Simulation summary

Q: What does PBE0-D3(BJ) give for the gas-phase reaction BH2(OiPr) → BH3 + Me2CO (remark: not checked against measurements; the saddle lies below the separated products)?
A: The activation enthalpy at 298 K (one step) is 180.0 kJ/mol and the activation entropy at 298 K and 1 bar (one step) is 17 J/(mol K).

Task: estimate the CCSD(T)//PBE0-D3(BJ) result for the gas-phase reaction AsH2(NMe2) → AsH3 + MeN=CH2 (remark: not checked against measurements).
Answer: activation enthalpy at 298 K (one step) 335.8 kJ/mol

Q: What does ωB97M(2)//ωB97M-V give for the gas-phase reaction As(OEt)3 + H2O → As(OH)(OEt)2 + EtOH (remark: not checked against measurements; the barrier from the reactants' complex may be much higher)?
A: The activation enthalpy at 298 K (one step, from separated reactants) is 99.9 kJ/mol.

Task: estimate the r2SCAN-D4//ωB97X-D3(BJ) result for the gas-phase addition MoO2Br2 + Si2H6 → MoO(SiH3O)(SiH3)Br2 (remark: not checked against measurements).
Answer: activation enthalpy at 298 K (from separated reactants, singlet path) 135.9 kJ/mol

Q: What does r2SCAN-D4//PBE0-D3(BJ) give for the gas-phase reaction GaH2Me → GaH + CH4 (remark: not checked against measurements)?
A: The activation enthalpy at 298 K (one step) is 245.3 kJ/mol.

Task: estimate the ωB97M-V//ωB97X-D3(BJ) result for the gas-phase protolysis Pt(CH3)2(cod) + HCl → Pt(CH3)(cod)Cl + CH4 (cod: 1,5-cyclooctadiene) (remark: this method missed its lab check on activation energies).
Answer: activation enthalpy at 298 K (from separated reactants, singlet path) 46.3 kJ/mol

Q: What does PBE0-D3(BJ) give for the gas-phase reaction SeHI → Se + HI (remark: not checked against measurements; the products need a change of spin)?
A: The activation enthalpy at 298 K (one step) is 218.8 kJ/mol and the activation entropy at 298 K and 1 bar (one step) is 5 J/(mol K).

Task: estimate the CCSD(T)//PBE0-D3(BJ) result for the gas-phase reaction VOCl3 + NH3 → VOCl2(NH2) + HCl (remark: not checked against measurements; the barrier from the reactants' complex may be much higher).
Answer: activation enthalpy at 298 K (one step, from separated reactants) 77.8 kJ/mol

Q: What does PBE0-D3(BJ) give for the gas-phase reaction Ge(tBu)Cl3 → GeHCl3 + Me2C=CH2 (remark: not checked against measurements)?
A: The activation enthalpy at 298 K (one step) is 349.7 kJ/mol and the activation entropy at 298 K and 1 bar (one step) is 1 J/(mol K).

Task: estimate the PBE0-D3(BJ)//ωB97X-D3(BJ) result for the formation of Pt(CH$_2$)(CH$_3$)(CO)$_2$ and H$_2$ from Pt(CH$_3$)$_2$(CO)$_2$ and a free H atom via gas-phase abstraction (remark: the same calculation in ωB97M-V missed its lab check on activation energies).
Answer: activation enthalpy at 298 K (from separated reactants, doublet path) 15.8 kJ/mol

Task: estimate the ωB97M-V//ωB97X-D3(BJ) result for the gas-phase ligand exchange WH2Cp2 + SiH2Cl2 → WHCp2Cl + SiH3Cl (remark: not checked against measurements).
Answer: activation enthalpy at 298 K (from separated reactants, singlet path) 140.9 kJ/mol

Q: What does r2SCAN-D4//PBE0-D3(BJ) give for the gas-phase reaction SiMe3(NC4H8) + H2O → SiMe2(NC4H8)(OH) + CH4 (NC4H8: pyrrolidino) (remark: not checked against measurements; the barrier from the reactants' complex may be much higher)?
A: The activation enthalpy at 298 K (one step, from separated reactants) is 162.9 kJ/mol.

Q: What does PBE0-D3(BJ) give for the gas-phase reaction SrEt2 → SrHEt + C2H4 (remark: not checked against measurements; the saddle lies below the separated products)?
A: The activation enthalpy at 298 K (one step) is 78.7 kJ/mol and the activation entropy at 298 K and 1 bar (one step) is -9 J/(mol K).

Task: estimate the ωB97M-V//PBE0-D3(BJ) result for the gas-phase reaction Rh(CH2CHCH2)3 → Rh(CH2CHCH2) + CH2CHCH2CH2CHCH2 (remark: this method missed its lab check on main-group barriers; the saddle lies below the separated products).
Answer: activation enthalpy at 298 K (one step) 120.9 kJ/mol

Task: estimate the r2SCAN-D4//PBE0-D3(BJ) result for the gas-phase reaction TiH(NMe2)3 → Ti(NMe2)2 + HNMe2 (remark: not checked against measurements; the saddle lies below the separated products; the program warned about an electronic state; the products need a change of spin).
Answer: activation enthalpy at 298 K (one step) 215.1 kJ/mol

Task: estimate the ωB97M-V//PBE0-D3(BJ) result for the gas-phase reaction RuCl3 + H2 → RuHCl2 + HCl (remark: not checked against measurements; unsure, as CCSD(T) disagrees; oxidative addition wasn't searched).
Answer: activation enthalpy at 298 K (one step, from separated reactants) 65.6 kJ/mol, Gibbs energy of activation at 298 K and 1 bar (one step, from separated reactants) 100 kJ/mol, Gibbs energy of activation at 500 K and 1 bar (one step, from separated reactants) 124 kJ/mol and Gibbs energy of activation at 700 K and 1 bar (one step, from separated reactants) 148 kJ/mol